Formula, Symmetry, Case, Method, "Relative contribution of four-phonon processes to the scattering of heat-carrying modes at 300 K, from the Boltzmann transport equation with HSE06 [%]", Thermal-conductivity-weighted median phonon mean free path at 300 K from HSE06 BTE calculations [nm]
Cu2HgSnTe2Se2, C2, temperature: 300, HSE, 21.7, 107.6
CuHg2InSe4, I-42m, temperature: 300, HSE, 33.0, 37.9